Calculated properties

Within HSE06, a neutral Ga vacancy (site 3 of 4) in Ga2PAs [Pmc21] (32-atom cell) (remark: doubtful: a missing or small moment may come from starting with too little spin, or none) is found to have a calculated energy of the lowest unoccupied state relative to the highest occupied state of 0.000 eV.

Br1 Ga1 S1 [Pmn2₁, #31] was studied in r2SCAN+D3(BJ), where its volume per atom equals 26 Å³/atom.

Within optPBE-vdW, Ba2AuO4 [I4/mmm] (remark: doubtful: it includes the strain energy of another functional's geometry) is found to have a heat of formation of -1.9 eV/atom.

The (100) surface of Ir2PdSi2 [P4/mbm] (14.0 Å film) was studied in HSE06 (remark: doubtful: it includes the strain energy of another functional's geometry), where its γ_surf equals 2.3 J m⁻².

Within PBEsol, a neutral lithium interstitial (Liᵢ) in O3 Si1 Sn1 [R3̄, #148] (30-atom cell, from the pure elements) is found to have a formation enthalpy of 0.2 eV.

Within r²SCAN, Ir1 Ni1 Si1 [F4̄3m, #216] is found to have a lattice constant a of 5.443 Å.

Within OFR2, Al7 Cd1 In6 Mg2 Sr4 [Amm2, #38] (middle pair) is found to have a N(E) within ~0.4 eV of E_F of 0.274 states/eV per atom.

Within HSE03, germanium replacing tin (Ge_Sn) in Au2 Pt1 Sn3 [R3̄c, #167] (1 in 12) is found to have a N(E) within ~0.4 eV of E_F of 0.306 states/eV per atom.

Within HSE06, B-tantalum pentoxide (001) (13.4 Å film) is found to have a calculated E_gap of 4.3 eV. Experimentally, bulk Ta2O5 (phase not stated) has a band gap of 4.0 eV.

Al1 Ga3 Se1 Te5 [Cm, #8] was studied in WC, where its electron effective mass equals 0.15 m₀.

Within rMS-RPBEl, palladium replacing aluminum (Pd_Al) in A15 Mo₃Al (1 in 8) is found to have a N(E) within ~0.4 eV of E_F of 0.507 states/eV per atom.

Within LDA, copper replacing germanium (Cu_Ge) in A15 Mo₃Ge (1 in 8) (remark: doubtful: it includes the strain energy of another functional's geometry) is found to have a substitutional energy of 0.9 eV.

Within PBEsol, Mg substituting for Al (site 6 of 6) in Ga2Al6N7P [P3m1] (1 in 18) is found to have a N(E) within ~0.4 eV of E_F of 0.024 states/eV per atom.

Within HSE06, Ca1 Cu1 La1 Ni1 (010) [Amm2, #38] (3.9 Å film) is found to have a calculated E_gap of 0.0 eV.

Within MACE-MPA-0 (machine-learned potential), Nb1 Se8 Ta1 (100) [P422, #89] (5.9 Å film) is found to have a γ_surf of 0.1 J m⁻².

Selenium replacing sulfur (Se_S) (next to 5 Cd and 1 Sn) in Cd3 S4 Sn1 [P4/mmm, #123] (1 in 16) was studied in r2SCAN+SOC, where its N(E) within ~0.4 eV of E_F equals 0.100 states/eV per atom.

Fe2 Ir1 [C2/m, #12] was studied in LDA, where its N(E) within ~0.2 eV of E_F equals 1.030 states/eV per atom, its spin polarisation near the Fermi level equals -6.08 % and its maximum spin magnetic moment on a single atom equals 2.633 Bohr magnetons.

Within HSE06, neutral antisite tin on the magnesium sublattice (Sn_Mg) (site 3 of 5) in In1 Mg12 Sn3 [P4/mmm, #123] (32-atom cell, from the pure elements) (remark: doubtful: it includes the strain energy of another functional's geometry) is found to have a formation enthalpy of 0.3 eV.

RhCo2NiAl4 [R-3m] was studied in PBEsol, where its bulk modulus equals 188 GPa.

Within HSE06, rubidium replacing cesium (Rb_Cs) in Cl6 Cs2 Th1 [Fm3̄m, #225] (1 in 8) (remark: doubtful: it includes the strain energy of another functional's geometry) is found to have a substitutional energy of 0.3 eV.

perovskite YRuO₃ (001) (7.7 Å film) was studied in PBEsol, where its magnetic moment per atom equals 0.3 μ_B/atom.

Cu1 S1 Y2 [P2₁/m, #11] was studied in WC, where its N(E) within ~0.4 eV of E_F equals 0.591 states/eV per atom.

A free-standing 2D crystal of Pt1 S2 Se2 Sn1 [C2/m, #12] (2 layers) was studied in HSE06+D3, where its ⟨d_NN⟩ equals 2.450 Å, its thickness t measured between outermost atomic centres equals 8.889 Å and its mean interlayer d-spacing equals 5.892 Å.

Within r²SCAN, Pd2 Zn5 [P4/mbm, #127] is found to have a lattice constant a of 8.742 Å, a lattice constant c of 2.733 Å, a density of 8.584 g/cm^3, a ⟨d_NN⟩ of 2.629 Å and a shortest nearest-neighbor distance of 2.625 Å.

Within HSE06, Al2 Cu5 Ni1 [P4/mmm, #123] is found to have a N(E) within ~0.4 eV of E_F of 0.272 states/eV per atom.

The (100) surface of In3Ga2As2Sb3 [I-4m2] (4.4 Å film) was studied in HSE06, where its ionization potential (IP) equals 5.0 eV.

Within PBEsol, Rh2 Sc1 Si2 [I4/mmm, #139] is found to have a lowest ω_opt(Γ) (< 0 if imaginary) of 144.4 1/cm.

Si1 Sn11 [C2, #5] was studied in r²SCAN, where its heat of formation equals 0.1 eV/atom.

Within PBEsol, Ca2 Ga2 La1 Zn2 (112̄0) [R3̄m, #166] (6.6 Å film) is found to have a γ_surf of 1.0 J m⁻².

W3Mo2S6Se4 [Cm] was studied in r2SCAN+D3(BJ), where its directionally averaged hole effective mass (harmonic mean) equals 0.764 m₀.

Within PBEsol, a neutral yttrium vacancy (V_Y) in YNiO₃ (yttrium nickelate) [R3̄c, #167] (40-atom cell) is found to have a N(E) within ~0.4 eV of E_F of 0.399 states/eV per atom, a net μ_spin per cell of 1.642 Bohr magnetons and a maximum spin magnetic moment on a single atom of 0.170 Bohr magnetons.

Au1 Ca1 Sc1 Te3 [P2₁/m, #11] was studied in PET-MAD-S 1.6 (machine-learned potential), where its Hill-averaged shear modulus G_H equals 19.01 GPa, its E_Hill equals 49.75 GPa, its isotropic Poisson ratio (VRH) equals 0.308, its polycrystalline longitudinal sound velocity equals 3.230 km s⁻¹, its polycrystalline transverse sound velocity equals 1.700 km s⁻¹ and its Θ_D (elastic) equals 186.5 K.